First-principles data

rhombohedral MoB₂ by r²SCAN → rms displacement at 298 K (Mo, c) 0.042 Å, rms displacement at 298 K (Mo, perpendicular to c) 0.044 Å, rms displacement at 298 K (B, c) 0.061 Å, rms displacement at 298 K (B, perpendicular to c) 0.058 Å
stannite Cu₂HgSnS₄ by r2SCAN + SOC (remark: The undoped crystal's own electrons and holes change the coefficient by 10 μV/K or more up to 10¹⁹ per cm³ at 300 K, up to 10²⁰ at 600 K and up to 10²⁰ at 900 K, and the second set's often at heavier doping and lower temperature too. Those values, of which some even have their sign reversed, hang on the gap, and on giving electrons and holes the same relaxation time. r2SCAN usually makes a gap too narrow. HSE06 gives these bands a gap of 0.70 eV) → undoped conductivity over relaxation time (300 K) 0.58 ×10¹⁸ per Ω m s, undoped conductivity over relaxation time (600 K) 1.8 ×10¹⁸ per Ω m s, undoped conductivity over relaxation time (900 K) 3.5 ×10¹⁸ per Ω m s
NaInSi₂O₆ (C2/c, monoclinic), hole transport by r2SCAN + SOC → Seebeck coefficient at 900 K (doping 1e+18 per cm³) 809 μV/K, Seebeck coefficient at 900 K (doping 1e+19 per cm³) 611 μV/K, Seebeck coefficient at 900 K (doping 1e+20 per cm³) 413 μV/K, Seebeck coefficient at 900 K (doping 1e+21 per cm³) 217 μV/K
AlCrGeO₆ (P4₂nm, tetragonal), at a temperature of 300 K by r2SCAN+U → frequency below which heat is carried (50%) 105 cm-1, frequency below which heat is carried (90%) 279 cm-1